{"formula": "Mg2Sn2SiGeO10", "sg": "Cm", "xc": "DFT-LDA", "remark": "doubtful: it includes the strain energy of another functional's geometry", "ΔH_mix relative to MgSnGeO5 (Amm2) and MgSnSiO5 (Amm2) [meV atom⁻¹]": 1.184}